r2SCAN+U predicts that PuSrTlBr6 (P-31c) has a net magnetic moment μ of 0.56 μB per atom.
DFT (r2SCAN) gives CaPuPd2P2 (P-3m1) a net magnetic moment μ of 0.00 μB per atom.